Simulation summary

When gaseous TeMe(SiH3) (name: methyl(silyl)tellurium) is calculated with G0W0@ωB97X-D3(BJ)//ωB97X-D3(BJ), the binding energy of the occupied level numbered 1 from the HOMO, degenerate sets counted once is 8.1 eV.
We ran rev-vdW-DF2 on an ordered monolayer of the alkyne C10H18 (C-H* + R-C≡CH → C-CH=CHR*, R = octyl) on diamond(111), with one H on each top C atom (4.56 molecules per nm², 1 per cell) (remark: not checked against measurements) and found that its ΔE_rxn per molecule (vs uncoated surface + gas, negative if favourable) is -1.85 eV and its ΔE_rxn per unit area (vs uncoated surface + gas, negative if exothermic) is -8.4 eV/nm².
We ran r2SCAN meta-GGA on an O vacancy near the interface of SiO2 on Si0.75Ge0.25(001) strained to Si (d_int = 0.4 Å (in a-SiO2, from interface #1)) (remark: one site in one model; shallow levels aren't counted) and found that its q (E_VBM ≤ E_F ≤ E_CBM, Si0.75Ge0.25) is 0.00 e.
When the reaction La(NH2)2* + Cl* + NH3(g) → La(NH2)3* + HCl(g) at a top La atom (originally bonded to 8 Cl) on LaCl3(10-10) (1.96 nm² cell) is calculated with r2SCAN+rVV10 (remark: not checked against measurements; a state may be metastable), the reaction energy of the ligand uptake step is 1.79 eV.
We ran r2SCAN on HSE06 geometries on the Sn(Hf)–O(i) pair in monoclinic hafnium(IV) oxide (space group P2_1/c) (charge +1, spin 1/2, about C1 symmetry, nucleus: O with 1 O at 1.37 Å, 2 Hf at 2.16 to 2.26 Å and 1 Sn at 2.40 Å, 1.37 Å from the atom with the most spin) and found that its ¹⁷O nuclear quadrupole coupling e²Qq/h is -15.3 MHz and its integrated spin magnetization in the atom's Voronoi volume is 0.152 electrons.
When the In(Re) defect in rhenium (Re) (space group P6_3/mmc) is calculated with RPBE on r2SCAN geometries (remark: not checked against measurements), the dissolution energy of In, referenced to bulk In is 1.83 eV.
When an O atom (bonded to 4 Zn; 3.78 Å from the defect) at an O vacancy holding one H (charge -1; as H on metal; the missing O was bonded to 1 Ga and 2 Zn; nearest metals Ga at 1.5 Å, Zn at 1.5 Å, Zn at 1.9 Å, Zn at 3.1 Å and Zn at 3.2 Å) in gallium zinc oxide (amorphous, 1 Ga per 5 Zn) is calculated with HSE06 on r2SCAN geometries (remark: such values missed their lab check; a learned potential made the glass; it may ionize in a larger cell; metals trap two of the electrons, and in HSE06 such forms are almost never as stable as charge +1), the nuclear quadrupole coupling constant C_Q of ¹⁷O is 2.24 MHz.
When the aqueous cleavage of the Si-N bond of Si(OPO(OH)2)(OH)2-NHSiH3 (a cluster model of nitride in phosphoric acid) by OH⁻ with N(CH3)4⁺ (3 further explicit waters, etchant at 1 mol/L, its parts already together, associative path) is calculated with LC-ωPBE-D3(BJ)/SMD//B3LYP-D4 (remark: this method missed its lab check; the change with temperature is unreliable; ωB97M-V's Si-N barriers are far below those from measured etch rates), the log10 of the Eyring rate constant per bond (s⁻¹) at 80 °C and 1 M preassociated etchant is 3.9.
We ran optB88-vdW//rev-vdW-DF2 on TaF* decomposition into Ta* and F* on the Si-terminated (10-12) surface of TaSi2 precovered with 3.9 Cl atoms per nm² (surface cell area 1.53 nm²) (remark: the same calculation in rev-vdW-DF2 missed its lab check on clean surfaces' barriers; an adsorbed state may be short-lived) and found that its activation energy of the reverse reaction from the separately adsorbed products is 0.17 eV.
We ran ωB97X-D3(BJ) on the gas-phase protolysis TiFI3 + HF → TiF2I2 + HI and found that its newly formed Ti–F bond distance in product 1 is 1.73 Å, its Mayer bond order of the new Ti-F bond in the first product is 1.03, its q_Ti (Hirshfeld, product 1) is 0.49 e, its r(H–I) for the bond formed in the second product is 1.61 Å and its H-I Mayer BO (bond formed, product 2) is 0.99.
When a Zn atom (neighbours O at 1.95, 2.01 and 2.02 Å; H at 1.68 Å; nearest metal Zn at 2.67 Å; 1.68 Å from the defect) at interstitial H (charge -1; as H on metal; nearest metals Zn at 1.7 Å, Zn at 1.9 Å, Zn at 2.5 Å, Zn at 2.8 Å and Zn at 3.1 Å) in amorphous In-Ga-Zn-O (In:Ga:Zn = 2:1:3) is calculated with HSE06 ΔSCF on r2SCAN geometries (remark: not checked against measurements; a learned potential made the glass; usually not the lowest form at this charge; includes a lasting rearrangement of the glass; without the cell's charged background, about 0.2 eV higher per unit of positive charge), the Zn 2p core-level binding energy shift relative to the Zn average in the defect-free film is 0.08 eV.
When a shorted capacitor of tetragonal (P4mm) PbZr0.5Ti0.5O3 (001) between V(001) electrodes (17 cation planes thick, ending in PbO, ordered alloy, bcc V strained to fit the film, single domain, at the interface that the polarization points away from) is calculated with r2SCAN+rVV10 (remark: not checked against measurements; the electrode is strained by up to 5.3%; an interface reacted), the O(film)–V(electrode) contacts per unit interface area is 31.4 per nm², the closest O(film)···V(electrode) contact is 2.00 Å, the average contact length d_avg from oxygen in the film to vanadium in the electrode is 2.02 Å, the Pb(film)–V(electrode) contacts per unit interface area is 25.2 per nm², the closest Pb(film)···V(electrode) contact is 2.91 Å and the average contact length d_avg from lead in the film to vanadium in the electrode is 3.24 Å.
We ran harmonic transition-state theory on r2SCAN+rVV10//rev-vdW-DF2 on the reaction Mo(CH2CHCH2)Cp(CO)2* → Mo(CH2CHCH)Cp(CO)2* + H* on Mo(110) precovered with 11.4 O per nm² (surface cell area 1.75 nm²) (remark: the same calculation in rev-vdW-DF2 missed its lab check on clean surfaces' barriers; the layer rearranges into a higher form than its reference, and a lower one may exist; the layer has a lower arrangement that the search missed; may be too fast, as any rise to the separated fragments isn't counted) and found that its base-10 logarithm of the forward reaction rate constant in s⁻¹ at 200 °C is 8.1, its base-10 logarithm of the forward reaction rate constant in s⁻¹ at 300 °C is 8.9 and its base-10 logarithm of the forward reaction rate constant in s⁻¹ at 400 °C is 9.5.
We ran BEEF-vdW on rev-vdW-DF2 geometries on an ordered monolayer of the phosphonic acid C11H26NO3P (R-PO(OH)2 → RPO3H* + ½ H2, R = 11-aminoundecyl) on bare W(110) substrate (packing density 4.72 molecules/nm², 1 per supercell) (remark: this kind of calculation missed its lab check; such changes were mostly too negative; its size may be too small, as electrons may leak into the layer) and found that its work function difference (coated minus uncoated) is -3.31 eV.
We ran ωB97M-V//ωB97X-D3(BJ) on the gas-phase dissociative ionization e⁻ + VO(OEt)3 → VO(OEt)2⁺ + OEt + 2 e⁻ (remark: not checked against measurements; a structure keeps a stray imaginary mode) and found that its 0 K thermochemical limit for the reaction is 11.50 eV.
When a Ga atom (bonded to 5 O at 1.89 to 2.03 Å) in amorphous In-Ga-Zn-O (In:Ga:Zn = 3:1:1) (non-defective cell, melt-quench realization 6) is calculated with LAK on r2SCAN geometries (remark: such values missed their lab check; a learned potential made the glass), the ⁷¹Ga NMR quadrupolar coupling parameter C_Q is 17.9 MHz.